First-principles data

binary-encounter-Bethe (BEB) theory on G0W0 levels//ωB97X-D3(BJ) run on gaseous SnF3(OH), name: trifluoro(hydroxo)tin (remark: not checked against measurements) finished: σ_ion (total, electron impact, 200 eV) = 7.41 Å², σ_ion (total, electron impact, 500 eV) = 4.81 Å², σ_ion (total, electron impact, 1000 eV) = 3.03 Å²
binary-encounter-Bethe (BEB) theory on G0W0 levels//ωB97X-D3(BJ) run on gaseous AlHFCl, name: chlorofluorohydridoaluminium (remark: not checked against measurements) finished: σ_ion (total, electron impact, 200 eV) = 5.69 Å², σ_ion (total, electron impact, 500 eV) = 3.38 Å², σ_ion (total, electron impact, 1000 eV) = 2.06 Å²
binary-encounter-Bethe (BEB) theory on G0W0 levels//ωB97X-D3(BJ) run on gaseous BF2(OH), name: difluoro(hydroxy)borane (remark: not checked against measurements) finished: σ_ion (total, electron impact, 200 eV) = 5.04 Å², σ_ion (total, electron impact, 500 eV) = 3.32 Å², σ_ion (total, electron impact, 1000 eV) = 2.11 Å²
binary-encounter-Bethe (BEB) theory on G0W0 levels//ωB97X-D3(BJ) run on gaseous OH, name: hydroxyl radical (remark: not checked against measurements) finished: σ_ion (total, electron impact, 200 eV) = 1.74 Å², σ_ion (total, electron impact, 500 eV) = 1.11 Å², σ_ion (total, electron impact, 1000 eV) = 0.691 Å²
binary-encounter-Bethe (BEB) theory on G0W0 levels//ωB97X-D3(BJ) run on gaseous ReO2F3, name: trifluorodioxorhenium (remark: not checked against measurements) finished: σ_ion (total, electron impact, 200 eV) = 9.33 Å², σ_ion (total, electron impact, 500 eV) = 6.14 Å², σ_ion (total, electron impact, 1000 eV) = 3.90 Å²